r²SCAN+D3(BJ) predicts that Mg at the Ta position (Mg_Ta) (site 3 of 3) in 4H(a)-tantalum diselenide (1 in 16) (remark: doubtful: the cells may differ in a second way, such as a distortion that only some of them made, so their differences needn't come from the stated change) has a substitution energy of 1.35 eV.

LDA gives Sn substituting for Al (site 2 of 4) in In2Al4As5Sb (space group P3m1) (1 in 16) (remark: doubtful: it includes the strain energy of another functional's geometry) a substitution energy of 1.41 eV.

MACE-MPA-0 (machine-learned potential) gives Bi substituting for Pb in PbHg3Te4 (space group P-43m) (1 in 4) a substitution energy of 0.57 eV.

r²SCAN+SOC gives Ag at the Mg position (Ag_Mg) in GaCuMg₄ (space group I422) (1 in 16) (remark: doubtful) a substitution energy of 0.11 eV.

PBEsol predicts that Sb substituting for Pd in B2 PdAl (space group Pm-3m) (1 in 16) (remark: doubtful) has a substitution energy of 3.40 eV.

GAM gives Tl at the Ga position (Tl_Ga) in Ga₂Zn₂Sc (space group I4/mmm) (1 in 10) (remark: doubtful: it includes the strain energy of another functional's geometry) a substitution energy of 1.88 eV.

vdW-DF2 gives B at the N position (B_N) in InTi₃N (space group Cmmm) (1 in 6) (remark: doubtful: it includes the strain energy of another functional's geometry) a substitution energy of 2.57 eV.

PBEsol predicts that In substituting for Zn in BaZnSe2 (space group P42/m) (1 in 8) has a substitution energy of 1.69 eV.